DFT results

[optB88-vdW] orthorhombic NbWPtCu (space group Pmm2), at 4 GPa: density of states within about 0.2 eV of the Fermi level = 0.686 states/eV per atom, mean Fermi velocity = 3.961 10⁵ m/s
[PET-OMAD-S (machine-learned potential)] A15 V3Ge, under uniaxial strain of +1.5% in the [110] direction: energy relative to the unstrained cell = 1.579 meV/atom, uniaxial stress, positive in tension = 2.610 GPa
[DFT-r2SCAN] orthorhombic Cs2ZnCl3F2 (space group Amm2), under uniaxial strain of +0.5% in the [010] direction: lattice constant a = 4.287 Å, lattice constant b = 9.485 Å, lattice constant c = 10.77 Å, density = 3.605 g/cm³, mean distance to the nearest neighbour = 2.398 Å, shortest distance from Zn to its first shell of neighbours = 1.935 Å
[DFT-HSE06] PuIn2 (space group Cmmm), +2.25% biaxial strain in the (100) plane (remark: not the ground state): magnetic moment = 0.00 μB per atom
[DFT (LDA)] MAX-phase Zr2GaC: density of states within about 0.2 eV of the Fermi level = 0.373 states/eV per atom
[r2SCAN-L] hexagonal Ti2MoRuN4 (space group P-6m2): density of states within about 0.2 eV of the Fermi level = 0.572 states/eV per atom
[HSE06@PBE] InAl3As2P2 (space group Pm), on the lattice of GaAl3As2P2: calculated band gap = 2.06 eV
[PET-OMAD-S (machine-learned potential)] tetragonal TaW5Mo4 (space group P4/mmm), -1.5% (001) biaxial strain: volume = 15.5 Å³ per atom
[r2SCAN-L] tetragonal LaCoGe3 (space group I4mm), +2% (001) biaxial strain: density of states within about 0.2 eV of the Fermi level = 0.418 states/eV per atom
[GW (G0W0@PBE)] half-Heusler YNiBi (space group F-43m), -1% (001) biaxial strain: calculated band gap = 0.62 eV
[DFT-PBEsol] B2 PdAl, -0.8% (001) biaxial strain (remark: doubtful: the k-mesh, or the interpolation on it, may be too coarse): energy relative to the unstrained cell = 0.113 meV/atom, mean in-plane stress, positive in tension = -0.639 GPa
[SOGGA] Cd2SSe (space group R-3m), +4.5% shear strain between [1-100] and [11-20]: calculated band gap = 0.00 eV
[SevenNet-0 (machine-learned potential)] AuCu2GeTe4 (space group P1): bulk modulus = 51 GPa
[DFT-r2SCAN] tetragonal Sr4Zr3O10 (space group I4/mmm), under uniaxial strain of +3% in the [100] direction: hole mass (harmonic mean over directions) = 1.544 m_e, energy relative to the unstrained cell = 10.06 meV/atom, uniaxial stress, positive in tension = 7.136 GPa
[DFT-r2SCAN] rhombohedral MnGe3Te4 (space group R-3m): largest spin moment on one atom = 4.364 μB
[r2SCAN+D3(BJ)] hexagonal ZrS2 (zirconium(IV) sulfide) (space group P63mc), +1% biaxial strain in (0001), no Poisson relaxation: calculated smallest direct gap = 1.783 eV